DFT results

1. O4PW [Cmcm], under 15 GPa: DFT-r2SCAN nearest-neighbor distance averaged over all atoms 1.608 Å
2. CuO7S2 [P-1]: mBJ maximum atom-resolved spin moment 0.882 Bohr magnetons
3. Hf4GaC2Te [P-6m2]: PET-OMat-S (machine-learned potential) ΔHf -0.8 eV atom⁻¹
4. Ba2Sc2O5 [P4/mmm]: DFT-HSE06 a-axis lattice constant 4.139 Å, unit cell dimension c 8.232 Å, density ρ 5.235 g/cc, nearest-neighbor distance averaged over all atoms 2.219 Å
5. Mo3NbSc2 [R-3m]: DFT-HSE06 calculated band gap 0.0 eV
6. Ga2Mg3Pd4 [P-3m1], -1.2% isotropic strain within the (0001) plane: DFT-PBEsol (remark: doubtful) energy difference ΔE with respect to the unstrained lattice 3.237 meV atom⁻¹
7. Cd3S2Se [P-4m2]: DFT-HSE06 calculated lowest direct bandgap 1.784 eV, harmonic average of the effective mass of holes over crystal directions 0.399 m0
8. Hf2OSn [Cc]: MS-B86bl atomic volume 18 Å³/atom